* AlPS₄ (aluminum thiophosphate) (P1̄, no. 2): r2SCAN+rVV10 mn* at 13° to the bc-plane normal 0.65 m_e, electron effective mass at 21° from the c axis 1.4 m_e, electron effective mass at 17° from the b axis 3.4 m_e
* C16H20N10O4S2Zn (P-1): r2SCAN+rVV10 electron effective mass me* along the b direction 2.8 m_e, effective electron mass at 24° to the [11̄1] direction 30 m_e